Simulation summary

Ga1 Sb1, -4.5% (111) biaxial strain, out-of-plane dimension fixed | PBE | lowest ω_opt(Γ) (< 0 if imaginary): 232.4 cm-1
Mg1 Pb4 S1 Se4 (#107) | MACE-MPA-0 (machine-learned potential) | lowest ω_opt(Γ) (< 0 if imaginary): -103.7 cm-1
As1 Li2 S4 Sc1 (#12) | MACE-MPA-0 (machine-learned potential) | lowest ω_opt(Γ) (< 0 if imaginary): -76.90 cm-1
As1 Au1 Sr1 (#194), under biaxial strain of -3% in the (10-10) plane | r²SCAN (remark: doubtful: the k-mesh, or the interpolation on it, may be too coarse) | lowest ω_opt(Γ) (< 0 if imaginary): 54.69 cm-1
CsCl-type FeAl, under biaxial strain of +2.4% in the (001) plane | PBE | lowest ω_opt(Γ) (< 0 if imaginary): 325.6 cm-1
K1 O6 Sc1 Sn2 (#123) | CHGNet 0.3.0 (machine-learned potential) | lowest ω_opt(Γ) (< 0 if imaginary): -179.7 cm-1
La1 Ni2 Si2 (#139) | PBE | lowest ω_opt(Γ) (< 0 if imaginary): 92.12 cm-1
Fe1 Mn1 Ni6 (#123) | SevenNet-0 (machine-learned potential) | lowest ω_opt(Γ) (< 0 if imaginary): 129.1 cm-1
Br1 Cl2 Na3 (#139), +3% (110) biaxial strain, out-of-plane dimension fixed | PW91 | lowest ω_opt(Γ) (< 0 if imaginary): 54.46 cm-1
SnCdSSe, sheet, -1.6% biaxial strain in its plane | PBEsol | lowest ω_opt(Γ) (< 0 if imaginary): 57.66 cm-1
rock-salt AgCl (#225), +1.5% [001] uniaxial strain | r2SCAN+D4 | lowest ω_opt(Γ) (< 0 if imaginary): 103.0 cm-1 | direction-averaged optical dielectric constant: 4.558; vs experimental value: unstrained AgCl (Fm-3m): electronic permittivity 4 (table mostly at 300 K)
Ag1 Mg1 (#166) | EAM (force field) (remark: doubtful: it relaxed to a cell whose proportions differ from the given one's by over 8%) | lowest ω_opt(Γ) (< 0 if imaginary): 91.78 cm-1
SrZrN2 (R-3m) | LDA | lowest ω_opt(Γ) (< 0 if imaginary): 104.8 cm-1
Hg1 Mg1 Se4 Zn2 (#25), under biaxial strain of +1% in the (001) plane | MACE-MPA-0 (machine-learned potential) | lowest ω_opt(Γ) (< 0 if imaginary): 31.29 cm-1
rutile HfO2, pressure: 6 GPa | PBE | lowest ω_opt(Γ) (< 0 if imaginary): 95.93 cm-1 | direction-averaged optical dielectric constant: 4.645; vs experimental value: HfO2 (phase not stated) at ambient pressure: electronic permittivity 4 (from refractive index squared)
Mo1 Se1 Te1, sheet, uniaxial ε = -1.5% along the shortest lattice translation | PBE | lowest ω_opt(Γ) (< 0 if imaginary): 133.3 cm-1
C1 Si1 Ta2 (#166) | PET-OMat-S (machine-learned potential) | lowest ω_opt(Γ) (< 0 if imaginary): 119.8 cm-1
Al8 Mo1 Ti3 (#44) | EAM (force field) | lowest ω_opt(Γ) (< 0 if imaginary): 64.77 cm-1
GeBiInTe4 (I-4m2) | PET-OMAD-S (machine-learned potential) | lowest ω_opt(Γ) (< 0 if imaginary): -84.57 cm-1
Pb4 S1 Se2 Te1 (#156) | PET-OMAD-S (machine-learned potential) | lowest ω_opt(Γ) (< 0 if imaginary): 23.75 cm-1
Mo1 Ta1 (#221), under biaxial strain of +0.5% in the (111) plane | EAM (force field) | lowest ω_opt(Γ) (< 0 if imaginary): 169.5 cm-1
Ge1 S1 Se1 (#156), under biaxial strain of -0.8% in the (0001) plane | SevenNet-l3i5+D3(BJ) (machine-learned potential) | lowest ω_opt(Γ) (< 0 if imaginary): 132.6 cm-1
S2 Te1 Zn3 (#119), -4.5% (001) biaxial strain, out-of-plane dimension fixed | r²SCAN | lowest ω_opt(Γ) (< 0 if imaginary): 53.44 cm-1
B20 CoGe (#198), pressure: 20 GPa | LDA | lowest ω_opt(Γ) (< 0 if imaginary): 163.4 cm-1
rock-salt RbF (#225), under biaxial strain of -3% in the (110) plane | PBE | lowest ω_opt(Γ) (< 0 if imaginary): 129.1 cm-1
Ga4Al2SbAs5 (P3m1) | GFN1-xTB (tight binding) | lowest ω_opt(Γ) (< 0 if imaginary): 22.13 cm-1
Al2 As1 Sb1 (#156), +4.5% strain along [1-100], no Poisson relaxation | PET-OMat-S (machine-learned potential) | lowest ω_opt(Γ) (< 0 if imaginary): 59.20 cm-1
TaNbMoP3 (R3) | SevenNet-0 (machine-learned potential) | lowest ω_opt(Γ) (< 0 if imaginary): 86.85 cm-1
N1 W1 (#194) | PBEsol | lowest ω_opt(Γ) (< 0 if imaginary): 118.3 cm-1
CuPbAlAs2 (Pmmm) | SevenNet-l3i5 (machine-learned potential) | lowest ω_opt(Γ) (< 0 if imaginary): -51.67 cm-1
S2 Se1 Zn3 (#119) | PBEsol | lowest ω_opt(Γ) (< 0 if imaginary): 70.95 cm-1
rhombohedral Sb (#166), under biaxial strain of -2% in the (0001) plane | PBE | lowest ω_opt(Γ) (< 0 if imaginary): 112.7 cm-1